Ca2Rh5ZnP2 (space group P4/mbm) was studied in r2SCAN, where its R(450 nm) equals 46 %, its R(550 nm) equals 53 %, its R(633 nm) equals 54 % and its R(650 nm) equals 53 %.
Within r2SCAN, SrIn2Ga2 (space group I4/mmm) is found to have a R(450 nm) of 61 %, a R(550 nm) of 54 %, a R(633 nm) of 58 % and a R(650 nm) of 60 %.
Within r2SCAN, Sc5Rh6Ga (space group Immm) is found to have a R(450 nm) of 33 %, a R(550 nm) of 43 %, a R(633 nm) of 54 % and a R(650 nm) of 55 %.
Within r2SCAN, SrCaInGa (space group F-43m) is found to have a R(450 nm) of 59 %, a R(550 nm) of 54 %, a R(633 nm) of 71 % and a R(650 nm) of 72 %.
Ag2CuSn (space group F-43m) was studied in r2SCAN, where its R(450 nm) equals 63 %, its R(550 nm) equals 63 %, its R(633 nm) equals 60 % and its R(650 nm) equals 58 %.
Dy3SnC (space group Pm-3m) was studied in r2SCAN, where its R(450 nm) equals 37 %, its R(550 nm) equals 46 %, its R(633 nm) equals 49 % and its R(650 nm) equals 49 %.
Nb5In (space group Cmmm) was studied in r2SCAN, where its R(450 nm) equals 52 %, its R(550 nm) equals 59 %, its R(633 nm) equals 64 % and its R(650 nm) equals 64 %.
Within r2SCAN, Zr2TaMo3 (space group R-3m) is found to have a R(450 nm) of 62 %, a R(550 nm) of 65 %, a R(633 nm) of 63 % and a R(650 nm) of 63 %.
Mo2Rh9Cu (space group P4/mmm) was studied in r2SCAN, where its R(450 nm) equals 74 %, its R(550 nm) equals 75 %, its R(633 nm) equals 76 % and its R(650 nm) equals 76 %.
Within r²SCAN+rVV10, La2PdTe (space group Cmcm) is found to have a R(450 nm) of 31 %, a R(550 nm) of 35 %, a R(633 nm) of 34 % and a R(650 nm) of 34 %.
Within r2SCAN, TiCo4Ga (space group F-43m) is found to have a R(450 nm) of 58 %, a R(550 nm) of 59 %, a R(633 nm) of 62 % and a R(650 nm) of 62 %.
YNiGa6 (space group P4/mmm) was studied in r2SCAN, where its R(450 nm) equals 60 %, its R(550 nm) equals 61 %, its R(633 nm) equals 57 % and its R(650 nm) equals 58 %.